Calculated properties

| Crystal | Space group | System | Theory | Remark | Result |
|---|---|---|---|---|---|
| cubic yttrium oxide | - | (Ca(Y) + Al(Y)) complex, charge state -1, at the Y site coordinated by 6 O at 2.25–2.33 Å | DFT (r2SCAN) | such values missed their lab check, which had only other elements | initial-state Y 3d core-level binding energy shift relative to the pristine crystal for an atom 3.0 Å from the defect center -0.34 eV; initial-state Y 3d core-level binding energy shift relative to the pristine crystal for an atom 4.0 Å from the defect center -0.26 eV; initial-state Y 3d core-level binding energy shift relative to the pristine crystal for an atom 4.9 Å from the defect center -0.36 eV |
| α-Al2O3 | R-3c | La on Al's site next to a vacancy of O, net spin 1 μB at charge -1 and 0 μB at charge -2 | DD-r²SCAN + one-dimensional multiphonon theory with HSE06 coupling | the spin is unsure; a lower electronic state was found; depends on where the coupling is taken; such values missed their lab check badly, and real capture can be far faster | direct nonradiative multiphonon electron capture cross section at T = 300 K, initial charge state -1 1.1e-17 cm² |
| amorphous GaZnO_x (Ga/Zn = 5/1) | - | Ga atom (bonded to 4 O; 3.91 Å from the defect) at an O vacancy (charge +2; the missing O was bonded to 3 Ga; nearest metals Ga at 1.9 Å, Ga at 2.8 Å, Ga at 2.9 Å, Ga at 3.1 Å and Ga at 3.6 Å) | DFT (r2SCAN) | not checked against measurements; a learned potential made the glass; includes a lasting rearrangement of the glass; without the cell's charged background, about 0.2 eV higher per unit of positive charge; with the core hole its sign may differ | initial-state ΔBE(Ga 1s) vs. the Ga mean in the defect-free film -0.12 eV; initial-state ΔBE(Ga 1s) vs. the same atom without the defect -0.12 eV |
| Re on Ta's site in amorphous Ta75Si25 | - | mean over sites | DFT (r2SCAN) | a learned potential made the glass | net Bader charge of Re -1.25 e; Bader region volume of the Re atom 20.4 Å3; m_Re 0 μ_B; NN distance around Re 2.43 Å |
| clean (110) surface of InAs | - | surface As atom (bonded to H and 3 In; 0.4 Å below the adsorbate-free surface's top heavy atom) beside the adsorbed product of the step NH3 → NH2* + H* (NH3 dissociates at a bond to H), adsorbed at an areal density of 0.64/nm² | HSE06 ΔSCF on r²SCAN+rVV10 geometries | its lab check passed, but had no case like this; the product may have lower forms | As 3d5/2 binding energy shift relative to the substrate peak 0.57 eV |
| ferroelectric orthorhombic hafnium oxide | - | (H(i) + Sr(Hf)) complex, charge -1, C1 symmetry, atom: the defect's H, with 1 O, 1 Sr and 1 Hf as neighbours | DFT (r2SCAN) | the structure may be metastable in r2SCAN | largest wavenumber from the one-atom partial Hessian (rest of the lattice frozen) 3483 cm-1; single-atom vibrational frequency along the axis of intermediate stiffness with all other atoms frozen 941 cm-1; Einstein wavenumber along the softest principal axis (all other atoms fixed) 795 cm-1 |
| hydroxylated monoclinic ZrO2(-111), with 4.5 bridging OH per nm² | - | surface O atom (bonded to H and Zr, and to C of the adsorbate; 0.4 Å above the adsorbate-free surface's top heavy atom) beside intact adsorbed benzaldehyde, coverage 0.75 per nm² | r²SCAN on r²SCAN+rVV10 geometries | a bond of the surface opens | ground-state partial charge on O from Bader analysis -1.21 e; atoms-in-molecules (AIM) charge on O with the core vacancy present and its charge counted -0.79 e |
| gas-phase reaction Ru(OH)2F3 + H2O → Ru(OH)3F2 + HF | - | - | ωB97X-D3(BJ) | - | ΔS of reaction at 1 bar and 298 K -9.1 J/(mol K); zero-point vibrational energy contribution to the heat of reaction -1.3 kJ/mol |
| the aqueous oxidation of the Ga-P bond of Ga(OH)2(H2O)-PH2 (a cluster model of GaP) by H2O2 | - | no further explicit waters, etchant at 1 mol/L, multistep oxidation | DLPNO-CCSD(T)/CBS//B3LYP-D4 plus ωB97M-V/SMD solvation | this method missed its lab check; B3LYP-D4 and ωB97M-V disagree, so the saddle may be misplaced; the metal has fewer neighbors than in many solids, so may react far more easily than its film; the metal may hold too few waters; ωB97M-V's barriers on metals are below measured ones | free energy of activation ΔG_act (25 °C, max. rise from reactants or any prior minimum) 95.1 kJ/mol; log10 of the per-bond transition state theory rate in s⁻¹ at 25 °C in 1 M etchant -3.9 |
| ordered Ga0.25Al0.75P | P-43m | point defect Zn(Ga), alloy with ordered site occupancies | DFT (r2SCAN) | - | number of unpaired electrons in the 0 charge state 1; number of unpaired electrons in the -1 charge state 0.0 |
| wurtzite aluminum nitride | - | point defect Zr(Al), charge -1, spin 1, about C3v symmetry, nucleus: Al with 4 N at 1.89 to 1.92 Å, 4.58 Å from the atom with the most spin | DD-PBE0 on HSE06 geometries | - | aluminum-27 nuclear quadrupole coupling eQV_zz/h 2.78 MHz; net spin within the atom's Voronoi cell 0.011 electrons |
| cubic BAs | F-43m | Sn on B's site, in its lowest form at each charge | hybrid DFT (HSE06) | not checked against measurements | formation energy change ΔE_form at the VBM for defect charge +1 and a -1.5% hydrostatic change in cell volume 337 meV; formation energy change ΔE_form at the VBM for defect charge +1 and a +1.5% hydrostatic change in cell volume -327 meV; formation enthalpy change of the defect in charge state +1 with -2% equibiaxial strain in the (001) plane, Fermi energy at the valence-band edge 796 meV; formation enthalpy change of the defect in charge state +1 with +2% equibiaxial strain in the (001) plane, Fermi energy at the valence-band edge -467 meV; ΔE^f (q = +1, E_F = E_v, σ ∥ [110], ε = -1%) 236 meV; ΔE^f (q = +1, E_F = E_v, σ ∥ [110], ε = +1%) -117 meV |
| BeO (beryllium oxide) | P63mc | (10-10) facet, wurtzite phase, slab thickness 18.7 Å, optimized in a 1×1 cell, interplanar distance 1.56 Å at the cut, each surface terminated by Be and O, Be site at a depth of 0.26 Å from the outermost atom | DFT (r2SCAN) | - | outward relaxation relative to the bulk-terminated position -0.31 Å; lateral atomic relaxation from the bulk-truncated position 0.86 Å; net Bader charge 1.72 e; d_min(Be-O) 1.487 Å |
| single Ti interstitial in amorphous SiOₓ, x = 1.5 | - | charge +1 e, most stable site in each amorphous cell, cell-averaged | DFT (r2SCAN) | the glass is a bond-switching model; charge or spin leaves the guest in some cells | total spin moment M_tot 2 μ_B |
| amorphous HfO2 on amorphous InGaZn4O7 | - | Ga atom (bonded to 3 O at 1.81 to 2.21 Å and 1 N at 1.83 Å; bonded to the added N; 0.2 Å into the amorphous InGaZn4O7 from the interface) at an O vacancy with 2 N in place of 2 O beside it (charge +6; 1.3 Å into the amorphous InGaZn4O7 from the interface) in a stack | hybrid DFT (HSE06) | one small model of the interface; includes a wider rearrangement of the stack; an unsure alignment; atoms move off their sites; the defect has rebonded away from its first site | ground-state IAO charge of Ga 0.83 e |
| aqueous [As(C2H4NO2)2(OH)] | - | seesaw, singlet, ligand bound by 2 amine N and 1 carboxyl O; ligand, in any protonation state: glycinate | ωB97M-V/SMD//B3LYP-D4 with no outer waters | - | HOMO eigenvalue -9.588 eV; LUMO energy level (E_LUMO, potentially a diffuse state) 0.958 eV; gas-to-solution transfer energy (continuum solvent model) -216.6 kJ/mol; dipole moment 20.46 D |
| clean (110) surface of tantalum | - | surface Ta atom (bonded to H and 10 Ta; level with the adsorbate-free surface's top heavy atom; one of 4 alike) beside reacted PH3 (split into P (on Ta) and 3 × H (on Ta)), adsorbed at an areal density of 0.81/nm² | r²SCAN ΔSCF on r²SCAN+rVV10 geometries | its lab check passed, but had no case like this; other products may be lower | Ta 4f7/2 binding energy (referenced to the Fermi level, calibrated to one measured line) 21.88 eV; Ta 4f7/2 binding energy shift relative to the substrate peak 0.31 eV; initial-state contribution to the Ta 4f7/2 core-level shift relative to the substrate peak 0.40 eV; final-state component of the Ta 4f7/2 CLS (referenced to the substrate line) -0.09 eV |
| elementary step HCOOH* → COOH* + H* on CH2CHCH2-covered Ir(111) with 2.9 preadsorbed CH2CHCH2 per nm² | - | A = 1.03 nm² | rev-vdW-DF2 | this method missed its lab check on clean surfaces' barriers | activation energy from the adsorbed reactant 0.66 eV; reverse activation barrier from the separately adsorbed products 1.43 eV; change in apparent activation energy relative to the clean surface, both measured from the gas phase 0.12 eV |
| volume diffusion of Hf in fcc Cu | - | - | DFT (r2SCAN) | this method missed its lab check | migration energy of the Hf–vacancy pair on Cu sites 0.69 eV |
| bare Cu2O(111) | - | etch step SOCl2(g) → Cl (on 1 Cu) + SOCl (on 3 Cu), with the surface's Cu-Cu and Cu-Cu formed, and Cu-Cu, Cu-Cu, Cu-Cu and Cu-Cu parted (SOCl2 breaking its S-Cl bond), 1.24 nm² cell | r²SCAN+rVV10 | not checked against measurements; no saddle was found; the surface is metastable, as it has a lower form | ΔE‡ relative to the initial state of the path 0.00 eV |
| gas-phase ligand exchange Ir(cod)Cp + AlH3 → IrH(cod) + AlH2Cp | - | cod: 1,5-cyclooctadiene | transition-state theory with Eckart tunneling on ωB97M-V//ωB97X-D3(BJ) | not checked against measurements; in ωB97M-V at 300 °C it's limited by the products' separation, so only an upper bound; one step's saddle wasn't found in DFT | decadic logarithm of the reaction rate constant in cm³ per molecule per second at 100 °C in the high-pressure limit -28.5; decadic logarithm of the reaction rate constant in cm³ per molecule per second at 200 °C in the high-pressure limit -23.9; decadic logarithm of the reaction rate constant in cm³ per molecule per second at 300 °C in the high-pressure limit -20.9; decadic logarithm of the reaction rate constant in cm³ per molecule per second at 400 °C in the high-pressure limit -18.8 |
| beta-gallium oxide | - | (Vac(Ga) + Ca(Ga)) complex, Ga sites: CN = 4 to O, d_avg = 1.84 Å, and CN = 6 to O, d_avg = 2.00 Å, M = 2 μB (q = 0), 1 μB (q = -1) | DFT (r2SCAN) | the same atoms are lower as another defect; the spin is unsure; from an extrapolated curve; such barriers missed their lab check, and real ones can be far lower | electron capture barrier E_b (classical, CCD, initial charge state q = 0) 0.34 eV |
| reaction Al(N(CH3)2)2I* → Al(N(CH3)2)I* + N(CH3)2* on Al/Cu-terminated η2-CuAl(001) (axes b < c < a) | - | - | rev-vdW-DF2 | the barrier may be too low, as DFT didn't follow the whole path | breaking Al-N bond distance at the TS 2.71 Å; absolute value of the transition-state imaginary frequency, frozen slab 69 cm-1; net QTAIM charge on the adsorbate in the transition state -0.72 e; E_ZPE(TS) − E_ZPE(IS) -0.08 eV |
| beta-silicon nitride | - | (H(i) + Vac(Si)) complex, spin-polarized, total moment 0 μB at charge state +1 and 1 μB at charge state 0, not the lowest-energy structure but a metastable one at charge state 0 | DD-r²SCAN | the same atoms are lower as another defect | generalized coordinate change ΔQ, charge states +1/0 1.65 amu^½ Å; largest single-atom relaxation between charge states +1 and 0 0.31 Å |